First-principles data

1. alpha-NaFeO2 (R-3m), temperature: 300: Boltzmann equation in r2SCAN+U mean fractional linewidth ⟨Γ/ω⟩ at room temperature from the r2SCAN+U phonon Boltzmann equation 2.42 %, coherence fraction κ_C/κ_L at room temperature (r2SCAN+U, BTE) 1.94 %
2. Cu2SO4 (Fddd, #70), temperature: 300: Boltzmann equation in r2SCAN+U mean fractional linewidth ⟨Γ/ω⟩ at room temperature from the r2SCAN+U phonon Boltzmann equation 19.2 %
3. K3MoO4 (P21/c, #14), temperature: 300: Boltzmann equation in r2SCAN+U mean fractional linewidth ⟨Γ/ω⟩ at room temperature from the r2SCAN+U phonon Boltzmann equation 7.20 %, coherence fraction κ_C/κ_L at room temperature (r2SCAN+U, BTE) 50.53 %
4. Au4WO5 (I-4), temperature: 300: Boltzmann equation in r2SCAN+U mean fractional linewidth ⟨Γ/ω⟩ at room temperature from the r2SCAN+U phonon Boltzmann equation 9.44 %
5. Mg3MnO4 (Pm-3m, #221), temperature: 300, grain: 20: Boltzmann equation in r2SCAN+U mean fractional linewidth ⟨Γ/ω⟩ at room temperature from the r2SCAN+U phonon Boltzmann equation 1.36 %, coherence fraction κ_C/κ_L at room temperature (r2SCAN+U, BTE) 2.21 %
6. MgNiPt2O6 (R3, #146), temperature: 300: Boltzmann equation in r2SCAN+U mean fractional linewidth ⟨Γ/ω⟩ at room temperature from the r2SCAN+U phonon Boltzmann equation 0.60 %, coherence fraction κ_C/κ_L at room temperature (r2SCAN+U, BTE) 0.39 %
7. AlRh3Ir8V12O48 (C2/m), temperature: 300, grain: 50: Boltzmann equation in r2SCAN+U mean fractional linewidth ⟨Γ/ω⟩ at room temperature from the r2SCAN+U phonon Boltzmann equation 0.77 %
8. Cs3MoO4 (P21/m), temperature: 300: Boltzmann equation in r2SCAN+U mean fractional linewidth ⟨Γ/ω⟩ at room temperature from the r2SCAN+U phonon Boltzmann equation 22.16 %
9. Mg2FeAl3O8 (Imm2, #44), temperature: 300: Boltzmann equation in r2SCAN+U mean fractional linewidth ⟨Γ/ω⟩ at room temperature from the r2SCAN+U phonon Boltzmann equation 0.70 %, coherence fraction κ_C/κ_L at room temperature (r2SCAN+U, BTE) 1.96 %
10. Mg6Ni3Mn2O12 (C2, #5), temperature: 300: Boltzmann equation in r2SCAN+U mean fractional linewidth ⟨Γ/ω⟩ at room temperature from the r2SCAN+U phonon Boltzmann equation 1.52 %, coherence fraction κ_C/κ_L at room temperature (r2SCAN+U, BTE) 8.15 %
11. Ni2MnCl6 (P-3m1, #164), temperature: 300: Boltzmann equation in r2SCAN+U+rVV10 mean fractional linewidth ⟨Γ/ω⟩ at room temperature from the r2SCAN+U phonon Boltzmann equation 2.00 %, coherence fraction κ_C/κ_L at room temperature (r2SCAN+U, BTE) 3.00 %
12. ZnNiO2 (P4/mmm, #123), temperature: 300, grain: 20: Boltzmann equation in r2SCAN+U mean fractional linewidth ⟨Γ/ω⟩ at room temperature from the r2SCAN+U phonon Boltzmann equation 3.20 %, coherence fraction κ_C/κ_L at room temperature (r2SCAN+U, BTE) 1.84 %
13. Zn4MoO5 (P42/mmc, #131), temperature: 300: Boltzmann equation in r2SCAN+U mean fractional linewidth ⟨Γ/ω⟩ at room temperature from the r2SCAN+U phonon Boltzmann equation 0.75 %, coherence fraction κ_C/κ_L at room temperature (r2SCAN+U, BTE) 1.89 %
14. MgNiO2 (Imma): Boltzmann equation in r2SCAN+U mean fractional linewidth ⟨Γ/ω⟩ at room temperature from the r2SCAN+U phonon Boltzmann equation 1.03 %
15. Cu3PdO4 (Cmmm, #65), temperature: 300: Boltzmann equation in r2SCAN+U mean fractional linewidth ⟨Γ/ω⟩ at room temperature from the r2SCAN+U phonon Boltzmann equation 0.65 %, coherence fraction κ_C/κ_L at room temperature (r2SCAN+U, BTE) 0.38 %
16. MnVSiO4 (Imma, #74), temperature: 300: Boltzmann equation in r2SCAN+U mean fractional linewidth ⟨Γ/ω⟩ at room temperature from the r2SCAN+U phonon Boltzmann equation 1.20 %, coherence fraction κ_C/κ_L at room temperature (r2SCAN+U, BTE) 3.00 %
17. K9NaNi5O10 (I4, #79), temperature: 300: Boltzmann equation in r2SCAN+U mean fractional linewidth ⟨Γ/ω⟩ at room temperature from the r2SCAN+U phonon Boltzmann equation 9.03 %
18. FeSbO4 (I41md, #109), temperature: 300: Boltzmann equation in r2SCAN+U mean fractional linewidth ⟨Γ/ω⟩ at room temperature from the r2SCAN+U phonon Boltzmann equation 1.11 %, coherence fraction κ_C/κ_L at room temperature (r2SCAN+U, BTE) 2.30 %
19. Cs2Rb4Mn2O5 (P42/mnm), temperature: 300: Boltzmann equation in r2SCAN+U mean fractional linewidth ⟨Γ/ω⟩ at room temperature from the r2SCAN+U phonon Boltzmann equation 25.96 %
20. Ni9O10 (P-1, #2): Boltzmann equation in r2SCAN+U mean fractional linewidth ⟨Γ/ω⟩ at room temperature from the r2SCAN+U phonon Boltzmann equation 1.40 %
21. MgMnO2 (R-3m, #166), temperature: 300, grain: 20: Boltzmann equation in r2SCAN+U mean fractional linewidth ⟨Γ/ω⟩ at room temperature from the r2SCAN+U phonon Boltzmann equation 2.31 %, coherence fraction κ_C/κ_L at room temperature (r2SCAN+U, BTE) 2.80 %
22. CdMnFe4O8 (F-43m, #216), temperature: 300, grain: 50: Boltzmann equation in r2SCAN+U mean fractional linewidth ⟨Γ/ω⟩ at room temperature from the r2SCAN+U phonon Boltzmann equation 2.25 %, coherence fraction κ_C/κ_L at room temperature (r2SCAN+U, BTE) 5.22 %
23. HfMoO4 (C2/m, #12), temperature: 300: Boltzmann equation in r2SCAN+U mean fractional linewidth ⟨Γ/ω⟩ at room temperature from the r2SCAN+U phonon Boltzmann equation 1.33 %, coherence fraction κ_C/κ_L at room temperature (r2SCAN+U, BTE) 1.09 %
24. Ni2SiO4 spinel, temperature: 300: Boltzmann equation in r2SCAN+U mean fractional linewidth ⟨Γ/ω⟩ at room temperature from the r2SCAN+U phonon Boltzmann equation 0.98 %, coherence fraction κ_C/κ_L at room temperature (r2SCAN+U, BTE) 1.62 %
25. MnSc2GeO6 (R3, #146), temperature: 300: Boltzmann equation in r2SCAN+U mean fractional linewidth ⟨Γ/ω⟩ at room temperature from the r2SCAN+U phonon Boltzmann equation 1.91 %, coherence fraction κ_C/κ_L at room temperature (r2SCAN+U, BTE) 4.88 %
26. FeAl3O6 (R3, #146), temperature: 300, grain: 20: Boltzmann equation in r2SCAN+U mean fractional linewidth ⟨Γ/ω⟩ at room temperature from the r2SCAN+U phonon Boltzmann equation 1.02 %, coherence fraction κ_C/κ_L at room temperature (r2SCAN+U, BTE) 2.43 %
27. MnScAsO6 (P312, #149), temperature: 300: Boltzmann equation in r2SCAN+U mean fractional linewidth ⟨Γ/ω⟩ at room temperature from the r2SCAN+U phonon Boltzmann equation 0.81 %, coherence fraction κ_C/κ_L at room temperature (r2SCAN+U, BTE) 1.25 %
28. PtVO4 (I41md, #109), temperature: 300, grain: 50: Boltzmann equation in r2SCAN+U mean fractional linewidth ⟨Γ/ω⟩ at room temperature from the r2SCAN+U phonon Boltzmann equation 0.97 %, coherence fraction κ_C/κ_L at room temperature (r2SCAN+U, BTE) 1.95 %
29. Mg3NiO4 (Pm-3m), temperature: 300: Boltzmann equation in r2SCAN+U mean fractional linewidth ⟨Γ/ω⟩ at room temperature from the r2SCAN+U phonon Boltzmann equation 0.86 %, coherence fraction κ_C/κ_L at room temperature (r2SCAN+U, BTE) 1.60 %
30. CuPd4O5 (Cccm), temperature: 300: Boltzmann equation in r2SCAN+U mean fractional linewidth ⟨Γ/ω⟩ at room temperature from the r2SCAN+U phonon Boltzmann equation 0.42 %, coherence fraction κ_C/κ_L at room temperature (r2SCAN+U, BTE) 1.16 %
31. NiMn(CO3)2 (R-3, #148), temperature: 300: Boltzmann equation in r2SCAN+U mean fractional linewidth ⟨Γ/ω⟩ at room temperature from the r2SCAN+U phonon Boltzmann equation 1.28 %, coherence fraction κ_C/κ_L at room temperature (r2SCAN+U, BTE) 3.17 %
32. Y2AlMoO6 (P21/c, #14), temperature: 300: Boltzmann equation in r2SCAN+U mean fractional linewidth ⟨Γ/ω⟩ at room temperature from the r2SCAN+U phonon Boltzmann equation 1.79 %, coherence fraction κ_C/κ_L at room temperature (r2SCAN+U, BTE) 7.15 %